Crystal  Symmetry  Theory  Formation energy [eV per atom]
P3Sn4  R-3m, no. 166  r2SCAN  -0.01